compound & symmetry & case & functional & remark & result \\
\hline
Hf$_{3}$S$_{5}$Te & R3 & - & r²SCAN+D3(BJ) & - & directionally averaged hole effective mass (harmonic mean) 0.380 m0 \\
TlInAs2P4Se12 & P1 & - & r2SCAN & - & directionally averaged hole effective mass (harmonic mean) 0.896 m0; mixing energy relative to TlAsP$_{2}$Se$_{6}$ and InAsP$_{2}$Se$_{6}$ in the P21 structure 0.141 meV per atom \\
GaAlY$_{2}$O$_{6}$ & P2$_{1}$/c & - & HLE16 & - & directionally averaged hole effective mass (harmonic mean) 1.391 m0 \\
HgCdZnMgTe$_{4}$ & I$\bar{4}$ & - & HSE06 & - & directionally averaged hole effective mass (harmonic mean) 0.239 m0; mixing energy relative to MgCd$_{2}$HgTe$_{4}$ and MgZn$_{2}$HgTe$_{4}$ in the I$\bar{4}$ structure 1.550 meV per atom \\
Pd$_{2}$Ge$_{2}$S$_{4}$TeSe & Cm & - & vdW-DF-cx & - & directionally averaged hole effective mass (harmonic mean) 1.454 m0; mixing energy relative to PdGeS$_{2}$Se and PdGeS$_{2}$Te in the C2/m structure 3.152 meV per atom \\
Sr2ScBiO6 & P21/c & - & PBEsol & doubtful & directionally averaged hole effective mass (harmonic mean) 1.446 m0 \\
TaNaOCl$_{4}$ & C2/m & free-standing 2D crystal, 2-layer & optB88-vdW & doubtful: the cells may differ in a second way, such as a distortion that only some of them made, so their differences needn't come from the stated change & directionally averaged hole effective mass (harmonic mean) 2.844 m0 \\
GeBiTe3 & P-31m & sheet, 4 layers & r²SCAN+D3(BJ) & - & directionally averaged hole effective mass (harmonic mean) 0.795 m0 \\
InSbSTe$_{2}$ & Pm & - & MS-PBEl & - & directionally averaged hole effective mass (harmonic mean) 0.454 m0 \\
Zn$_{2}$Cd$_{3}$Se$_{3}$S$_{2}$ & Cm & - & r2SCAN & - & directionally averaged hole effective mass (harmonic mean) 0.350 m0 \\
AlIn$_{3}$P$_{2}$SbAs & Cm & - & r2SCAN & - & directionally averaged hole effective mass (harmonic mean) 0.167 m0; largest normal-mode wavenumber at the simulation cell's Brillouin-zone center 372.0 cm-1; mixing energy relative to In$_{3}$AlP$_{2}$As$_{2}$ and In$_{3}$AlP$_{2}$Sb$_{2}$ in the Cmm2 structure 9.958 meV per atom \\
BiRhBr6 & C2 & sheet, 1 layer & r²SCAN+D3(BJ) & doubtful & directionally averaged hole effective mass (harmonic mean) 5.708 m0 \\
Cd4TeS2Se & Cm & - & PBEsol & - & directionally averaged hole effective mass (harmonic mean) 0.192 m0; largest normal-mode wavenumber at the simulation cell's Brillouin-zone center 265.1 cm-1; mixing energy relative to Cd$_{4}$S$_{3}$Se and Cd$_{4}$Te$_{3}$Se in the Cm structure 20.66 meV per atom \\
HgZn2SSe2 & Cm & - & r²SCAN+D4+SOC & - & directionally averaged hole effective mass (harmonic mean) 0.215 m0 \\
InMnLa$_{3}$S$_{7}$ & P6$_{3}$ & - & r2SCAN & not the ground state & directionally averaged hole effective mass (harmonic mean) 3.110 m0; Voigt–Reuss–Hill shear modulus 28.12 GPa; Young's modulus E in the Hill approximation 71.86 GPa; c$_{11}$ 97.85 GPa; c$_{12}$ 31.47 GPa; c$_{13}$ 40.33 GPa \\
Ga$_{2}$GeS & I$\bar{4}$2d & - & mBEEF & - & directionally averaged hole effective mass (harmonic mean) 0.236 m0 \\